{"formula": "Zr5FeAu2", "sg": "I4/mcm", "xc": "r²SCAN", "formation energy per atom [eV atom⁻¹]": -0.38}
{"formula": "Ru₃AlSb₄", "sg": "P2/m, #10", "xc": "r²SCAN+rVV10", "formation energy per atom [eV atom⁻¹]": -0.37}
{"formula": "CaSnN₂", "sg": "R-3m, #166", "xc": "r²SCAN+rVV10", "formation energy per atom [eV atom⁻¹]": -0.70}
{"formula": "(110) Mn₄Cu surface", "sg": "I4/mmm, #139", "xc": "r²SCAN", "surface energy [J m-2]": 1.59}
{"formula": "KLaFe₁₂O₂₀", "sg": "F23, #196", "xc": "r²SCAN+U", "net magnetization μ₀M with unconstrained spin directions [T]": 0.00, "net magnetization per magnetic atom after relaxation of the spin directions [Bohr magnetons]": 0.00}
{"formula": "ScW₂N₅", "sg": "P-3, #147", "xc": "r²SCAN", "crystallographic density Dx [g/cc]": 6.74, "formation energy with respect to competing phases [meV per atom]": -13, "E_coh [eV atom⁻¹]": 6.40}
{"formula": "KLaVWO₆", "sg": "R-3, #148", "xc": "HSE06", "calculated band gap Eg [eV]": 1.12}
{"formula": "MnFeF₅", "sg": "C2/c, #15", "xc": "r²SCAN+U", "spin-spiral stabilization energy relative to the most stable collinear configuration [meV per magnetic atom]": 1.4, "turn angle per unit length of the magnetic spiral [° per nm]": 253, "spin-spiral period [Å]": 14, "angle away from parallel or antiparallel alignment for the spiral's nearest rotating spins [deg]": 47}
{"formula": "CaPd₃Ti₄O₁₂", "sg": "Im-3, #204", "xc": "HSE06", "calculated band gap Eg [eV]": 2.14}
{"formula": "BaLa₂SnTe₂", "sg": "Cmcm, #63", "xc": "r²SCAN", "G-modulus [GPa]": 21, "modulus of elasticity in tension [GPa]": 54}
{"formula": "Ir₄Si₃", "sg": "I-43d, #220", "xc": "r²SCAN", "volume per atom [Å3/atom]": 14.4}
{"formula": "CuMnOSe", "sg": "P-1, #2", "xc": "r²SCAN+rVV10", "remark": "the magnetic order is undecided", "maximum local moment m_max [Bohr magnetons]": 3.92, "magnetisation μ0M [T]": 0.00, "abs(P(EF)) [%]": 0.00, "E(lowest non-FM order) − E(FM) [meV per magnetic atom]": -67}